Calculated properties

hydroxylated (101) face of α-cristobalite SiO2 with 4.9 OH nm⁻² present as single silanols, band of the antisymmetric C-H stretch of CH3 bonded to N (the higher in wavenumber of 2 such; 6 modes per cell) at the reacting site after the step Zr-O-H* + Hf(NMe2)4 → Zr-O-Hf(NMe2)3* + HNMe2 (earlier: ZrCl4 binds at O-H and loses Cl as HCl, then H2O replaces the grafted group's Cl with OH, releasing HCl (three times)), cell covering 1.6 square nanometres / r2SCAN+rVV10 (remark: not checked against measurements; the product may have lower forms) / I_IR per cell (E ⊥ surface): 26 km/mol